First-principles data

PbHf4C3Ge2 [R3m, no. 160], under 6 GPa | r2SCAN+rVV10 | density of states within about 0.2 eV of the Fermi energy: 0.372 states/eV per atom
InSbSe3 [R3m, no. 160] | DFT-PBEsol | density of states within about 0.2 eV of the Fermi energy: 0.415 states/eV per atom
Hg2AgF3 [P-3m1, no. 164] | DFT-PBEsol | density of states within about 0.2 eV of the Fermi energy: 0.272 states/eV per atom
CsCl-type ruthenium monosilicide [Pm-3m, no. 221] | RPBE (remark: doubtful: the k-mesh, or the interpolation on it, may be too coarse) | density of states within about 0.2 eV of the Fermi energy: 0.142 states/eV per atom
Ni4Hg3Sn3 [P2/m, no. 10], (001)-plane biaxial strain: +1.5%, cell clamped out of plane | DFT (LDA) | density of states within about 0.2 eV of the Fermi energy: 0.460 states/eV per atom | E(ε) − E(0): 6.510 meV atom⁻¹ | mean in-plane normal stress in the tension-positive convention: 3.860 GPa
Mn5Co3N2 [Pmm2, no. 25], +3.6% [010]/[100] shear strain | DFT (LDA) (remark: doubtful) | density of states within about 0.2 eV of the Fermi energy: 0.813 states/eV per atom | degree of spin polarisation around E_F: 29.92 % | largest local spin magnetic moment μ_spin: 2.611 Bohr magnetons | E(ε) − E(0): 5.053 meV atom⁻¹ | τ: 4.632 GPa
zinc silicon nitride [Ima2, no. 46] | DFT (LDA) (remark: doubtful) | density of states within about 0.2 eV of the Fermi energy: 0.060 states/eV per atom
HfMo2Se6 [P-3m1, no. 164] | r2SCAN+rVV10 | density of states within about 0.2 eV of the Fermi energy: 0.337 states/eV per atom